Task: estimate the LDA result for B2 potassium hydride (-2.4% (001) biaxial strain).
Answer: min. optical phonon freq. at Γ (imag. as negative) 532.5 cm^-1, ⟨ε<sub>∞</sub>⟩ 3.468, zero-frequency electronic refractive index (directional average) 1.862 and n<sub>e</sub> − n<sub>o</sub> 0.010
When unstrained KH (cubic, Fm-3m) is measured, the refractive index is 1.453 (at 589 nm).

Q: What does r²SCAN give for MgPb<sub>2</sub>S<sub>3</sub> (Immm, no. 71)?
A: The min. optical phonon freq. at Γ (imag. as negative) is -95.20 cm^-1.

Q: What does PBEsol give for rhenium diboride (R-3m, no. 166) (-0.8% (10-10) biaxial strain)?
A: The min. optical phonon freq. at Γ (imag. as negative) is 91.00 cm^-1.

Task: estimate the PBEsol result for Li2HfP2 (P-3m1).
Answer: min. optical phonon freq. at Γ (imag. as negative) 161.7 cm^-1

Q: What does r²SCAN give for Cl<sub>6</sub>CsInK<sub>2</sub> (R3, no. 146)?
A: The min. optical phonon freq. at Γ (imag. as negative) is 38.79 cm^-1, the ⟨ε<sub>∞</sub>⟩ is 2.400, the zero-frequency electronic refractive index (directional average) is 1.549 and the n<sub>e</sub> − n<sub>o</sub> is -0.004.

Task: estimate the SevenNet-l3i5 (machine-learned potential) result for AsCd<sub>2</sub>Sb<sub>3</sub>Sn<sub>2</sub> (C2, no. 5) ([100] axis strained uniaxially by -1.5%).
Answer: min. optical phonon freq. at Γ (imag. as negative) 27.74 cm^-1

Q: What does PET-MAD-S 1.6 (machine-learned potential) give for BaCa3Ge8 (R32) (-1.5% uniaxial strain along [0001])?
A: The min. optical phonon freq. at Γ (imag. as negative) is -51.43 cm^-1.

Task: estimate the PBEsol result for vacancy-ordered double perovskite cesium hafnium bromide (Fm-3m, no. 225) (initial structure: I4/m).
Answer: min. optical phonon freq. at Γ (imag. as negative) 29.20 cm^-1, ⟨ε<sub>∞</sub>⟩ 3.527, zero-frequency electronic refractive index (directional average) 1.878 and n<sub>e</sub> − n<sub>o</sub> 0.000

Task: estimate the HSE06 result for LaYCN2O2 (P3m1) (at 15 GPa).
Answer: min. optical phonon freq. at Γ (imag. as negative) 102.0 cm^-1

Task: estimate the PBEsol result for aluminium phosphate (P2<sub>1</sub>, no. 4) (-1.2% (001) biaxial strain).
Answer: min. optical phonon freq. at Γ (imag. as negative) 45.55 cm^-1

Q: What does PBEsol give for Hg<sub>3</sub>S<sub>2</sub>Se (P31m, no. 157)?
A: The min. optical phonon freq. at Γ (imag. as negative) is 22.61 cm^-1, the lattice thermal conductivity at room temperature, averaged over x, y and z is 0.908 W/m·K, the in-plane (⊥ c) lattice thermal conductivity at room temperature is 0.877 W/m·K and the average lattice thermal conductivity of the isotopically pure crystal at room temperature is 0.909 W/m·K.

Q: What does MACE-MPA-0+D3(BJ) (machine-learned potential) give for AsGaInSb (Pmm2, no. 25) ([100] axis strained uniaxially by -3%)?
A: The min. optical phonon freq. at Γ (imag. as negative) is 32.75 cm^-1.